Computed values

Q: What does PBEsol give for Ga4As3N in P-43m, cubic?
A: The bulk modulus is 84 GPa.